formula & space group & theory & remark & result \\
\hline
C$_{8}$H$_{18}$N$_{2}$NiP$_{2}$S$_{2}$ & #14 & r2SCAN+rVV10 shifted to the HSE06 gap & - & static index of refraction (electronic only) 1.79; electronic contribution to the dielectric constant 3.20; refractive index n (λ = 589 nm) 1.83; long-wavelength birefringence 0.216; birefringence (λ = 589 nm) 0.235; Abbe value 27 \\
NbS$_{2}$F$_{2}$ & #2 & r2SCAN+rVV10 shifted to the HSE06 gap & - & static index of refraction (electronic only) 2.34; electronic contribution to the dielectric constant 5.50; refractive index n (λ = 589 nm) 2.49; long-wavelength birefringence 0.157; birefringence (λ = 589 nm) 0.238; threshold energy for direct absorption of 1 per micrometer 2.72 eV \\
barium neodymium niobate & #225 & r2SCAN shifted to the HSE06 gap & 4f levels left out & static index of refraction (electronic only) 2.05; electronic contribution to the dielectric constant 4.22; refractive index n (λ = 589 nm) 2.10; Abbe value 30; threshold energy for direct absorption of 1 per micrometer 4.63 eV; calculated excess of the optical onset over the energy gap 0.18 eV \\
BiAlO3 & I4/mcm & r2SCAN shifted to the HSE06 gap & - & static index of refraction (electronic only) 2.48; electronic contribution to the dielectric constant 6.17; refractive index n (λ = 589 nm) 2.62; long-wavelength birefringence 0.016; birefringence (λ = 589 nm) 0.018; threshold energy for direct absorption of 1 per micrometer 2.71 eV \\
CsVSbI$_{6}$ & #149 & r2SCAN+U+rVV10 shifted to the HSE06 gap & - & static index of refraction (electronic only) 2.17; electronic contribution to the dielectric constant 4.69; refractive index n (λ = 589 nm) 2.35; long-wavelength birefringence 0.088; birefringence (λ = 589 nm) 0.136; Abbe value 7.2 \\
BaSrSi & #216 & r2SCAN shifted to the HSE06 gap & - & static index of refraction (electronic only) 3.19; electronic contribution to the dielectric constant 10.2; refractive index n (λ = 589 nm) 4.07; threshold energy for direct absorption of 1 per micrometer 0.71 eV; calculated excess of the optical onset over the energy gap 0.12 eV; threshold energy for direct absorption of 10 per micrometer 1.67 eV \\
K2TlGaF6 & R-3 & r2SCAN shifted to the HSE06 gap & - & static index of refraction (electronic only) 1.55; electronic contribution to the dielectric constant 2.39; refractive index n (λ = 589 nm) 1.57; long-wavelength birefringence 0.002; birefringence (λ = 589 nm) 0.001; Abbe value 43 \\
C$_{30}$H$_{22}$N$_{2}$S$_{6}$ & #2 & r2SCAN+rVV10 shifted to the HSE06 gap & - & static index of refraction (electronic only) 2.48; electronic contribution to the dielectric constant 6.15; refractive index n (λ = 589 nm) 2.25; long-wavelength birefringence 0.910; birefringence (λ = 589 nm) 1.014; threshold energy for direct absorption of 1 per micrometer 0.59 eV \\
Na$_{3}$Tl$_{3}$SnO$_{8}$ & #166 & r2SCAN shifted to the HSE06 gap & - & static index of refraction (electronic only) 2.03; electronic contribution to the dielectric constant 4.14; refractive index n (λ = 589 nm) 2.13; long-wavelength birefringence 0.148; birefringence (λ = 589 nm) 0.168; threshold energy for direct absorption of 1 per micrometer 2.88 eV \\
chalcopyrite lithium indium telluride & - & r2SCAN+rVV10 shifted to the HSE06 gap & - & static index of refraction (electronic only) 2.56; electronic contribution to the dielectric constant 6.56; refractive index n (λ = 589 nm) 2.89; long-wavelength birefringence 0.006; birefringence (λ = 589 nm) 0.029; threshold energy for direct absorption of 1 per micrometer 2.39 eV \\
RbIn$_{2}$NpCl$_{6}$ & #146 & r2SCAN+rVV10 shifted to the HSE06 gap & - & static index of refraction (electronic only) 1.82; electronic contribution to the dielectric constant 3.31; refractive index n (λ = 589 nm) 1.86; long-wavelength birefringence 0.007; birefringence (λ = 589 nm) 0.011; Abbe value 27 \\
C$_{10}$H$_{11}$CrNO$_{2}$ & #11 & r2SCAN+rVV10 shifted to the HSE06 gap & - & static index of refraction (electronic only) 1.84; electronic contribution to the dielectric constant 3.40; refractive index n (λ = 589 nm) 1.90; long-wavelength birefringence 0.122; birefringence (λ = 589 nm) 0.149; Abbe value 21 \\
RbHBrCl & #8 & r2SCAN+rVV10 shifted to the HSE06 gap & - & static index of refraction (electronic only) 1.57; electronic contribution to the dielectric constant 2.48; refractive index n (λ = 589 nm) 1.60; long-wavelength birefringence 0.175; birefringence (λ = 589 nm) 0.189; Abbe value 39 \\
Ce$_{2}$TeS$_{2}$ & #164 & r2SCAN+rVV10 shifted to the HSE06 gap & - & static index of refraction (electronic only) 2.44; electronic contribution to the dielectric constant 5.94; refractive index n (λ = 589 nm) 2.58; long-wavelength birefringence 0.030; birefringence (λ = 589 nm) 0.053; threshold energy for direct absorption of 1 per micrometer 2.66 eV \\
Sr$_{2}$AcSbO$_{6}$ & #14 & r2SCAN shifted to the HSE06 gap & - & static index of refraction (electronic only) 1.88; electronic contribution to the dielectric constant 3.53; refractive index n (λ = 589 nm) 1.91; long-wavelength birefringence 0.018; birefringence (λ = 589 nm) 0.019; Abbe value 45 \\
Ca2CuTeO6 & P21/c & r2SCAN shifted to the HSE06 gap & - & static index of refraction (electronic only) 1.94; electronic contribution to the dielectric constant 3.77; refractive index n (λ = 589 nm) 1.99; long-wavelength birefringence 0.045; birefringence (λ = 589 nm) 0.055; Abbe value 25 \\
KTlAgF$_{6}$ & #5 & r2SCAN shifted to the HSE06 gap & - & static index of refraction (electronic only) 1.53; electronic contribution to the dielectric constant 2.33; refractive index n (λ = 589 nm) 1.55; long-wavelength birefringence 0.130; birefringence (λ = 589 nm) 0.150; Abbe value 28 \\
CaBi$_{6}$V$_{4}$O$_{20}$ & #2 & r2SCAN shifted to the HSE06 gap & - & static index of refraction (electronic only) 2.22; electronic contribution to the dielectric constant 4.92; refractive index n (λ = 589 nm) 2.30; long-wavelength birefringence 0.066; birefringence (λ = 589 nm) 0.080; Abbe value 21 \\
AuTeI & #14 & r2SCAN+rVV10 shifted to the HSE06 gap & - & static index of refraction (electronic only) 3.48; electronic contribution to the dielectric constant 12.1; refractive index n (λ = 589 nm) 4.55; long-wavelength birefringence 0.842; birefringence (λ = 589 nm) 0.803; threshold energy for direct absorption of 1 per micrometer 1.46 eV \\
C$_{20}$H$_{28}$MgNa$_{2}$O$_{26}$ & #12 & r2SCAN+rVV10 shifted to the HSE06 gap & - & static index of refraction (electronic only) 1.68; electronic contribution to the dielectric constant 2.83; refractive index n (λ = 589 nm) 1.73; long-wavelength birefringence 0.334; birefringence (λ = 589 nm) 0.375; Abbe value 19 \\
Ba$_{2}$ZrTe$_{2}$S$_{2}$ & #139 & r2SCAN+rVV10 shifted to the HSE06 gap & - & static index of refraction (electronic only) 2.88; electronic contribution to the dielectric constant 8.29; refractive index n (λ = 589 nm) 3.48; long-wavelength birefringence 0.160; birefringence (λ = 589 nm) 0.263; threshold energy for direct absorption of 1 per micrometer 1.38 eV \\
CsRbSe$_{2}$ & #189 & r2SCAN+rVV10 shifted to the HSE06 gap & - & static index of refraction (electronic only) 1.88; electronic contribution to the dielectric constant 3.53; refractive index n (λ = 589 nm) 1.97; long-wavelength birefringence 0.264; birefringence (λ = 589 nm) 0.294; threshold energy for direct absorption of 1 per micrometer 2.57 eV \\
V(BF$_{4}$)$_{2}$ & #12 & r2SCAN+U+rVV10 shifted to the HSE06 gap & - & static index of refraction (electronic only) 1.40; electronic contribution to the dielectric constant 1.95; refractive index n (λ = 589 nm) 1.40; long-wavelength birefringence 0.029; birefringence (λ = 589 nm) 0.029; Abbe value 120 \\
yttrium(III) telluride & #11 & r2SCAN+rVV10 shifted to the HSE06 gap & - & static index of refraction (electronic only) 2.83; electronic contribution to the dielectric constant 8.00; refractive index n (λ = 589 nm) 3.55; long-wavelength birefringence 0.115; birefringence (λ = 589 nm) 0.398; threshold energy for direct absorption of 1 per micrometer 1.93 eV \\